| formula | space group | system | functional | remark | result |
|---|---|---|---|---|---|
| F interstitial at the Σ3 (112)[11̄0] symmetric tilt grain boundary in CsCl-type RuAl | - | one solute per 0.87 nm² of boundary area | RPBE | not checked against measurements | segregation energy for the energetically preferred site, interstitial solute in bulk RuAl as reference (negative = stable segregation) -1.28 eV |
| SiF4 adsorbed on Si(111), with one CH3 on each top Si atom | - | coverage 0.87 per nm², intact | HSE06-D3//r2SCAN+rVV10 | not checked against measurements | adsorption energy E_ads (negative = exothermic) -0.20 eV |
| Ru(0001) (clean) | - | band of the C-H stretch of CH3 bonded to Ru and Si (the highest in wavenumber of 3 such; 2 modes per cell) at the reacting site before the step Cl* + SiMe3* → SiMe3Cl (earlier: SiMe3Cl dissociates at its bond to Cl), cell area 1.0 nm² | rev-vdW-DF2 | - | average length of the stretching bonds 1.103 Å |
| bare Cu(111) | - | reaction Zr(NMe2)4 → C8H23N4Zr* + H* (by C-H scission; Zr(NMe2)4 = tetrakis(dimethylamido)zirconium), 0.88 nm² cell, gas at 10 Pa | transition-state theory on rev-vdW-DF2//r2SCAN+rVV10 | this method missed its lab check on sticking probabilities; assumes that the H is carried off; crowded by its periodic images; with estimated vibrations | log10 of the net rate per site in s⁻¹ at 150 °C, for this reaction in the absence of competing ones 4.1; log10 of the net rate per site in s⁻¹ at 250 °C, for this reaction in the absence of competing ones 3.0; log10 of the net rate per site in s⁻¹ at 350 °C, for this reaction in the absence of competing ones 1.9; log10 of the net rate per site in s⁻¹ at 450 °C, for this reaction in the absence of competing ones 1.1 |
| hydroxylated wurtzite ZnO(0001), with 5.6 bridging OH per nm² | - | band of the O-H stretch of OH bonded to three Zn (6 modes per cell), 1.1 nm² cell | r2SCAN+rVV10 | the slab has an unscreened polarization field | average length of the stretching bonds 0.961 Å; Cartesian harmonic force constant k coupling the two atoms along their bond 50.1 eV/Å² |
| reaction Al(C2H5)* → Al* + C2H5* on Al-terminated Al3Ta(110) | - | - | r2SCAN+rVV10//rev-vdW-DF2 | this method puts whole depositions too far uphill | ΔE of reaction with adsorbates at infinite separation 0.03 eV |
| bare Rh(111) | - | surface Rh atom (bonded to 9 Rh, and to O of the adsorbate; 0.1 Å above the adsorbate-free surface's top heavy atom) beside intact adsorbed H2O2, coverage 1.01 per nm² | RPBE ΔSCF on r2SCAN+rVV10 geometries | at best metastable, as a reacted form is lower | rhodium 3d5/2 electron binding energy below the Fermi level after calibration against a single experimental peak 307.03 eV; binding energy offset of the rhodium 3d5/2 photoemission peak from the substrate's own peak -0.19 eV |
| interstitial B at the Σ9 (221)[1-10] symmetric tilt grain boundary in CsCl-type NiAl | - | one solute atom per 0.74 nm² | PBEsol | not checked against measurements; the cut leaves faces that lie above the crystal's plain ones | solute-induced change in the work of separation per solute atom in the Rice-Wang model, lowest-energy site on either fracture surface (negative = embrittling) -2.09 eV |
| N_O in the TiN(001)/a-HfO₂/TiN(001) stack with 5.2 excess O per nm² | - | interface 1, 2.1 Å from the electrode's outermost plane, site bonded to 1 Hf and 1 Ti, 8.6×10¹³ /cm² | PBEsol | one site in one model | number of electrons transferred from the defect to the electrode (Bader) -0.08; Bader effective charge of the N atom (negative = electrons gained) -1.33 e |
| wurtzite GaN with Zn on 12.5% of the cation sites and Si on 12.5% of the cation sites | - | stress-free, one quasi-random Ga36Zn6Si6N48 cell, single domain | r2SCAN+rVV10 | this method missed its lab check | piezo coefficient d33 2.6 pm/V; piezo coefficient d31 -1.4 pm/V; piezo coefficient d15 -3.2 pm/V; clamped-film piezoelectric coefficient d33,f along c 1.88 pm/V |
| Si0.5Ge0.5(100)-(2×1), with one H on each dimer atom | - | band of the Ge-H stretch of GeH bonded to Ge and two Si (one mode per cell) at the reacting site before the step Si-H* + HfCl4 → Si-HfCl3* + HCl, 1.2 nm² cell | r2SCAN+rVV10 | not checked against measurements; this method's intensities are noisy on Si and Ge, and weak ones by twofold or more; one random arrangement of the alloy | surface-normal component of the infrared intensity per cell 28 km/mol |
| gallium zinc oxide (amorphous, 1 Ga per 5 Zn) | - | Zn atom (bonded to 4 O; 3.46 Å from the defect) at an O vacancy holding one H (charge -1; as H on metal; the missing O was bonded to 4 Zn; nearest metals Zn at 1.4 Å, Zn at 1.6 Å, Zn at 1.8 Å, Zn at 2.2 Å and Zn at 3.6 Å) | HSE06 on r2SCAN geometries | such values missed their lab check; a learned potential made the glass; metals trap two of the electrons, and in HSE06 such forms are almost never as stable as charge +1 | electric quadrupole interaction constant C_Q(⁶⁷Zn) -15.8 MHz |
| Si vacancy near the interface of pseudomorphic Si₀.₇₅Ge₀.₂₅ on Si(001) | - | Si₀.₇₅Ge₀.₂₅ side of interface 1, depth 3.4 Å, 4 Si first neighbours | TASK | one site in one model; one charge is only metastable; a nearby site is lower; a lower state of another sort isn't counted; the same calculation in HSE06 missed its lab check | (+1/0) charge transition level above the VBM of Si₀.₇₅Ge₀.₂₅ -0.32 eV; (-1/-2) charge transition level above the VBM of Si₀.₇₅Ge₀.₂₅ -0.09 eV |
| β-Si3N4 | P63/m | Si on N's site next to a vacancy of N, charge +1, spin 1/2, on the N site with 3 Si at a mean 1.73 Å and the N site with 3 Si at a mean 1.74 Å, about C1 symmetry, nucleus: N with 3 Si at 1.71 to 1.73 Å, 1.73 Å from the atom with the most spin | PBEsol on HSE06 geometries | - | ¹⁴N isotropic hyperfine coupling constant 17.8 MHz; b(¹⁴N) in A∥ = a + 2b 2.35 MHz; quadrupolar coupling constant CQ for nitrogen-14 -1.98 MHz; integrated spin magnetization in the atom's Voronoi volume 0.050 electrons |
| Sr2Pt2In | C2/c | r2SCAN structure, axes b < c < a | r2SCAN + Boltzmann transport with a constant relaxation time | this method missed its lab check on Hall coefficients for a constant mean free path; a component's sign depends on the scattering that is assumed | orientation-averaged normal Hall coefficient at 295 K (low field, negative for n-type conduction) -10.2 ×10⁻¹⁰ m³/C |
| bare (100) face of TiN | - | reaction [C6H6N]* + SiH2I2 → I* + [C6H6N]SiH2I* at a full inhibitor layer of aniline (bound by aniline → C6H6N* + ½ H2; 4.5 per nm²), less one molecule per cell,, 1.78 nm² supercell | r2SCAN+rVV10 | - | d(Si–N) of the reacting pair at the TS 2.53 Å; d(I–Ti) of the reacting pair at the TS 3.03 Å; d(Si–I) of the reacting pair at the TS 2.53 Å |